Pt2TlIn (P-6m2) was studied in DFT (r2SCAN), where its density equals 14.01 g/cc, its decomposition energy (negative if stable) equals 12 meV atom⁻¹, its crystal binding energy relative to isolated atoms equals 4.36 eV/atom and its DOS(EF) equals 0.31 per eV per atom. Within DFT (r2SCAN), Rb2BaAu4 (Immm) is found to have a total magnetic moment per atom of 0.0 Bohr magnetons per atom.